When hexagonal K6CoS4 (P63mc) (at T = 300 K) is calculated with r2SCAN+rVV10, the lattice thermal conductivity within one 100 nm grain (a) is 1.0 W/(m K), the lattice thermal conductivity within one 100 nm grain (b) is 1.0 W/(m K) and the lattice thermal conductivity within one 100 nm grain (c) is 1.1 W/(m K).

When holes in BaCa2As2 (P-3m1) is calculated with HSE06 + spin-orbit coupling, the Seebeck coefficient at 300 K (doping 1e+18 per cm³) is 555 μV/K, the Seebeck coefficient at 300 K (doping 1e+19 per cm³) is 361 μV/K, the Seebeck coefficient at 300 K (doping 1e+20 per cm³) is 195 μV/K and the Seebeck coefficient at 300 K (doping 1e+21 per cm³) is 112 μV/K.

We ran r2SCAN on monoclinic CaMg3Si4O12 (C2) (at T = 300 K) and found that its lattice thermal conductivity within one 100 nm grain (a) is 3.5 W/(m K), its lattice thermal conductivity within one 100 nm grain (b) is 2.9 W/(m K) and its lattice thermal conductivity within one 100 nm grain (c) is 6.8 W/(m K).

We ran r2SCAN+U and HSE06 on Mn2GaCrO6 (P1) and found that its electronic permittivity is 5.33, its ionic permittivity is 7.72, its refractive index is 2.31, its birefringence is 0.201, its reflectance below the gap is 0.157 and its electronic polarisability is 14.1 Å³ per formula unit.